Simulation summary

## GaPt₅ (C2/m)
r²SCAN results
calculated band gap with spin-orbit coupling: 0.00 eV

## Ga₃IrRh₂Ti₃ (P-62m)
r²SCAN results
calculated band gap with spin-orbit coupling: 0.00 eV

## Au₂BaGeIn (P4/nmm)
r²SCAN results
calculated band gap with spin-orbit coupling: 0.00 eV

## Ce₂CrSe₆Tl₃ (C2/m)
r2SCAN+rVV10 results
calculated band gap with spin-orbit coupling: 0.00 eV

## HfTi₈ (I4/mmm)
r²SCAN results
calculated band gap with spin-orbit coupling: 0.00 eV

## ordered In₀.₁₂₅Ga₀.₈₇₅As (F-43m)
HSE results
calculated band gap with spin-orbit coupling: 0.93 eV

## BaInSn₂Zn (I-4m2)
r²SCAN results
calculated band gap with spin-orbit coupling: 0.00 eV

## AgCu₂SeTe (P2₁/m)
HSE results
calculated band gap with spin-orbit coupling: 0.00 eV

## ordered IrSn₀.₅Ge₀.₅ (P2₁/c)
r²SCAN results
calculated band gap with spin-orbit coupling: 0.00 eV

## AsSb₃Te₄Y₈ (R-3m)
r2SCAN+rVV10 results
calculated band gap with spin-orbit coupling: 0.00 eV

## CuKPaSe₄ (P2₁/m)
r2SCAN+rVV10 results
calculated band gap with spin-orbit coupling: 0.00 eV

## LaPdAuSn (P-3m1)
r²SCAN results
calculated band gap with spin-orbit coupling: 0.00 eV